Calculated properties

harmonic transition-state theory on RPBE//rev-vdW-DF2 run on elementary step AlH3(N(CH3)3)(ads) → AlH3(ads) + N(CH3)3(ads) on Ir(111) bearing a Cl precoverage of 6.8 nm⁻², A = 1.03 nm² (remark: an adsorbed state may be short-lived; it may split as it lands; only an estimate, as no saddle converged; may be too fast, as any rise to the separated fragments isn't counted) finished: log10 of the forward rate constant in s⁻¹ (200 °C) = 2.0, log10 of the forward rate constant in s⁻¹ (300 °C) = 4.3, log10 of the forward rate constant in s⁻¹ (400 °C) = 5.8
harmonic transition-state theory on optB88-vdW//rev-vdW-DF2 run on Ru(acac)2(CO)2* → Ru(acac)(CO)2* + acac* step on Ru(0001) with 13.2 Al per 100 Å² preadsorbed, 1.59 nm² cell, acac: acetylacetonate (remark: the same calculation in rev-vdW-DF2 missed its lab check on clean surfaces' barriers; the surface itself rearranges; the search may have missed a lower arrangement of the layer; may be too fast, as any rise to the separated fragments isn't counted) finished: log10 of the forward rate constant in s⁻¹ (200 °C) = 3.9, log10 of the forward rate constant in s⁻¹ (300 °C) = 5.5, log10 of the forward rate constant in s⁻¹ (400 °C) = 6.6, log10 of the reaction probability per collision from the gas (300 °C) = 0.0
harmonic transition-state theory on RPBE//rev-vdW-DF2 run on reaction Rh(EtCp)(CO)2* + H* → Rh(CO)2* + EtCpH* on Rh(111) precovered with 10.2 H per nm², 1.57 nm² cell, EtCpH: 1-ethylcyclopentadiene (remark: the barrier may be too high, as the path starts above the reactants' lowest state; may be too fast, as any rise to the separated fragments isn't counted) finished: log10 of the forward rate constant in s⁻¹ (200 °C, per site at unit coverages) = -9.3, log10 of the forward rate constant in s⁻¹ (300 °C, per site at unit coverages) = -5.3, log10 of the forward rate constant in s⁻¹ (400 °C, per site at unit coverages) = -2.4